First-principles data

Q: What does G0W0@ωB97X-D3(BJ)//ωB97X-D3(BJ) give for gaseous Al(OiPr)3 (name: triisopropoxoaluminium) (remark: not checked against measurements)?
A: The BE of occupied level 14 (levels counted from the highest, degeneracies grouped) is 19.3 eV, the BE of occupied level 15 (levels counted from the highest, degeneracies grouped) is 19.7 eV, the BE of occupied level 16 (levels counted from the highest, degeneracies grouped) is 22.4 eV, the BE of occupied level 17 (levels counted from the highest, degeneracies grouped) is 24.4 eV and the BE of occupied level 18 (levels counted from the highest, degeneracies grouped) is 30.2 eV.

Task: estimate the G0W0@ωB97X-D3(BJ)//ωB97X-D3(BJ) result for gaseous Si3Cl8 (name: octachlorotrisilane) (remark: not checked against measurements).
Answer: BE of occupied level 14 (levels counted from the highest, degeneracies grouped) 25.6 eV, BE of occupied level 15 (levels counted from the highest, degeneracies grouped) 26.5 eV and BE of occupied level 16 (levels counted from the highest, degeneracies grouped) 26.8 eV